Computed values

Q: What does r²SCAN+rVV10 give for the clean Ni(111) surface after uptake of 14.4 Cl atoms/nm² (0.62 nm² cell) (remark: a rebuilt layer, which a real surface needn't reach; its electronic state is in doubt)?
A: The initial mean Bader charge of surface Ni later bonded to 1 added Cl is -0.04 e, the mean Bader charge of surface Ni bonded to 1 added Cl, after modification is 0.21 e, the mean Ni–Ni back-bond length before modification, for back bonds that stay intact, surface Ni bonded to 1 of the added Cl is 2.445 angstrom and the avg. Ni-Ni back bond length, modified surface, intact bonds, surface Ni with 1 added Cl is 2.442 angstrom.

Q: What does r2SCAN meta-GGA give for an O atom (bonded to 1 In, 1 Ga and 2 Zn; 3.89 Å from the defect) at an O vacancy (charge +2; the missing O was bonded to 3 In and 1 Zn; nearest metals In at 2.2 Å, In at 2.4 Å, In at 2.8 Å, In at 3.3 Å and Zn at 3.5 Å) in amorphous InGaZnO4 of low density (5.53 g/cm³) (remark: not checked against measurements; a learned potential made the glass; includes a lasting rearrangement of the glass; without the cell's charged background, about 0.2 eV higher per unit of positive charge; with the core hole its sign may differ)?
A: The initial-state O 1s core-level binding energy shift relative to the O average in the defect-free film is 0.40 eV and the defect-induced initial-state shift in the O 1s binding energy of the same atom is -0.17 eV.